r²SCAN+rVV10 predicts that BaSm2O4 in Pnma has a cell volume per atom of 16 Å³/atom.
r2SCAN predicts that hexagonal As2NiY2 in P63/mmc has a magnetic moment per atom of 0.0 μ_B/atom.